Computed values

With LAK on r²SCAN geometries, we obtain for an O atom (bonded to 1 In, 1 Ga and 1 Zn; 3.67 Å from the defect) at an O vacancy holding two H (charge +2; as one H on metal and a hydroxyl; the missing O was bonded to 1 In, 1 Ga and 1 Zn; nearest metals Ga at 1.6 Å, Zn at 2.0 Å, Zn at 3.0 Å, In at 3.0 Å and In at 3.6 Å) in low-density non-crystalline InGaZnO₄ (mass density 5.24 g/cm³) (remark: such values missed their lab check; a learned potential made the glass) a ¹⁷O quadrupole coupling C_Q (eQV_zz/h) of 4.76 MHz.